{"compound": "(101) surface of α-cristobalite SiO2 with 4.9 Q³ silanols/nm²", "system": "band of the symmetric C-H stretch of CH2 bonded to C and N (mixed with the symmetric C-H stretch of CH3 bonded to C; 2 modes per cell) at the reacting site after the step O-SiMe3* + SiH2(NEt2)2 → O-SiH2(NEt2)* + SiMe3(NEt2) (earlier: SiMe3(NMe2) binds at O-H and loses NMe2 as HNMe2), 1.6 nm² cell", "method": "r2SCAN+rVV10", "remark": "the product may have lower forms", "mean length of the stretching bonds [Å]": 1.097, "Cartesian force constant between the bond's two atoms (along the bond) [eV/Å²]": 28.6, "share of the named motion in the band [%]": 73}